PET-MAD-S 1.6 (machine-learned potential) predicts that In₃Ga₅Sb₅As₃ (space group Pmm2, orthorhombic) (+1% biaxial strain in the (100) plane) has an energy relative to the unstrained cell of 1.758 meV/atom and a mean in-plane stress, positive in tension of 0.995 GPa.

r2SCAN predicts that Cd2Zn3S2Te3 (space group R3m) (+1% biaxial strain in the (0001) plane) has an energy relative to the unstrained cell of 1.503 meV/atom and a mean in-plane stress, positive in tension of 0.967 GPa.